Computed values

| Crystal | Symmetry | Case | Functional | Result |
|---|---|---|---|---|
| (10$\bar{1}$1) monoclinic MgZr$_2$ surface | C2/m, No. 12 | 8.2 Å slab | r2SCAN meta-GGA | work function φ 3.80 eV |
| V$_2$GaC MAX phase | - | substitutional Si impurity at the Ga site, substituted fraction x = 1/8 | GAM | DOS near E$_F$ (about ±0.4 eV) 0.556 states/eV per atom |
| monoclinic NiRhCo$_8$Pt | Cm, No. 8 | - | MACE-MPA-0 (machine-learned potential) | V/N 11.8 Å^3/atom |
| rhombohedral Ti$_2$WNb$_2$C$_5$ | R3m, No. 160 | neutral C monovacancy (next to 3 Nb and 3 Ti), relative to the pure elements, supercell of 40 atoms | MACE-MPA-0 (machine-learned potential) | E$_f$ 0.44 eV |
| monoclinic Mo$_4$Se$_5$Te$_3$ | Cm, No. 8 | substitutional S impurity at the Se site (site 1 of 5), 5% S substitution | r2SCAN+D3(BJ) | lattice parameter a 27.50 Å; b 3.382 Å; length of lattice vector c 5.854 Å; average distance from the dopant site to its 3 nearest neighbors 2.417 Å; change in average atomic volume -0.386 % |
| cubic TiRuNiAl | F$\bar{4}$3m, No. 216 | neutral Al on the Ru site, 32-atom simulation cell | BLYP | DOS near E$_F$ (about ±0.4 eV) 0.682 states/eV per atom |
| tolbachite (CuCl2) | C2/m | sheet, 3 layers | rev-vdW-DF2 | calculated band gap 0.00 eV |
| (11$\bar{2}$0) rhombohedral MnHgSe$_2$ surface | R$\bar{3}$m, No. 166 | 8.4 Å slab | r2SCAN meta-GGA | DOS near E$_F$ (about ±0.2 eV) 0.248 states/eV per atom; spin polarisation of the electronic states near the Fermi level 68.96 %; maximum spin magnetic moment on a single atom 3.654 Bohr magnetons |
| trigonal TiMo$_2$RuN$_4$ | P$\bar{3}$m1, No. 164 | substitutional S impurity at the N site (next to 3 Mo and 3 Ru), substituted fraction x = 1/16 | HSE06 hybrid DFT | DOS near E$_F$ (about ±0.4 eV) 0.363 states/eV per atom |
| orthorhombic TiV$_2$WN$_2$ | Imm2, No. 44 | - | PET-OMAD-S (machine-learned potential) | ΔE$_f$ -0.96 eV per atom |
| (0 0 1) orthorhombic LiCaAs surface | Pnma, No. 62 | 15.7 Å slab | r2SCAN meta-GGA | E$_{vac}$ − E$_{VBM}$ 2.66 eV |
| (1 0 0) monoclinic Sc$_5$CO$_5$ surface | C2/m, No. 12 | 9.4 Å slab | r2SCAN meta-GGA | DOS near E$_F$ (about ±0.2 eV) 0.436 states/eV per atom |